DFT results

β-phase Si3N4(0001) with surface group densities of 6.0 nm⁻² (NH2) and 6.0 nm⁻² (NH), reaction N-H* + ZnEt2 → N-ZnEt* + C2H6 (first ligand exchange), 1.50 nm² cell; r2SCAN+rVV10 (remark: this method missed its lab check on barriers); activation barrier relative to the adsorbed state: 1.28 eV; transition-state energy relative to the separated reactants: 0.53 eV; reverse reaction barrier relative to the adsorbed product state: 1.78 eV; overall reaction barrier, maximum energy rise from any state to a subsequent state, including product desorption: 1.28 eV
Si(111):H with one H per top Si, etch step (*Si)GeH3 + HCl(g) → *SiH + GeH3Cl(g) (HCl breaking the last Ge-Si back bond), 1.15 nm² cell; r2SCAN+rVV10 (remark: this method missed its lab check on barriers); activation barrier relative to the adsorbed state: 1.60 eV; transition-state energy relative to the separated reactants: 1.46 eV; activation energy of the reverse reaction, measured from the adsorbed products: 1.81 eV; overall activation energy with desorption included, taken as the largest climb from any state to a later one: 1.60 eV
amorphous SiO2 surface bearing 4.1 OH groups per nm², reaction O-H* + Hf(NEtMe)4 → O-Hf(NEtMe)3* + HNEtMe (first ligand exchange), 1.45 nm² cell; rev-vdW-DF2//r2SCAN+rVV10 (remark: r2SCAN+rVV10 missed its lab check on barriers; a barrierless path may exist; a lower path may exist; one patch of a glass that a learned potential made); activation barrier relative to the adsorbed state: 0.12 eV; transition-state energy relative to the separated reactants: -1.19 eV; reverse reaction barrier relative to the adsorbed product state: 0.96 eV; overall reaction barrier, maximum energy rise from any state to a subsequent state, including product desorption: 0.19 eV
amorphous HfO2 with 6.7 OH per nm², reaction SiMe(NMe2)3 → SiMe(NMe2)2* + NMe2* (SiMe(NMe2)3 = tris(dimethylamino)(methyl)silane), 1.19 nm² cell; rev-vdW-DF2//r2SCAN+rVV10 (remark: r2SCAN+rVV10 missed its lab check on barriers; one patch of a glass that a learned potential made); activation energy from the adsorbed state: 1.57 eV; transition-state energy relative to the separated reactants: 0.53 eV